DFT results

We ran DFT-r2SCAN on ScRu2Si2 (I4/mmm) and found that its states at the Fermi level per eV per atom of its element (Sc 3d) is 0.77, its states at the Fermi level per eV per atom of its element (Ru 4d) is 0.50 and its states at the Fermi level per eV per atom of its element (Si 3p) is 0.17.
When TaSeS (P-3m1) is calculated with r²SCAN+rVV10, the states at the Fermi level per eV per atom of its element (Ta 5d) is 0.99, the states at the Fermi level per eV per atom of its element (Se 4p) is 0.11 and the states at the Fermi level per eV per atom of its element (S 3p) is 0.18.
When AmEuO$_{6}$TiZr (#216) is calculated with r²SCAN+U, the states at the Fermi level per eV per atom of its element (O 2p) is 0.006.
When NdCdTl (P63/mmc) is calculated with DFT-r2SCAN, the states at the Fermi level per eV per atom of its element (Nd 5d) is 0.92, the states at the Fermi level per eV per atom of its element (Cd 4d) is 0.017, the states at the Fermi level per eV per atom of its element (Tl 6s) is 0.010 and the states at the Fermi level per eV per atom of its element (Tl 6p) is 0.42.